Computed values

At the DD-PBE0 + transition-state theory with r²SCAN prefactors level, H interstitial in low-density amorphous InGaZnO4 (4.75 g/cm³) (average over sites) (remark: a learned potential made the glass; not checked against measurements; in r2SCAN it would probably ionise first at some sites; a larger cell would probably lower r2SCAN's barrier at some sites) shows a log10 rate constant (s⁻¹) at 100 °C for transfer of H from metal to oxygen forming OH, lowest-barrier path, charge state -1 of -2.8 and a log10 rate constant (s⁻¹) at 250 °C for transfer of H from metal to oxygen forming OH, lowest-barrier path, charge state -1 of 1.8.